Within one-shot HSE06 on r2SCAN+rVV10 orbitals and geometries, a free-standing (010) slab of monoclinic (P21/c) HfO2 with 6 cation layers (each face with 1 O exchanged for NH per 26 Å²) (remark: not checked against measurements; sensitive to the arrangement of H; the k-mesh can miss a band edge) is found to have a mean electron affinity χ of the two faces, referenced to the bulk conduction band minimum of 2.08 eV.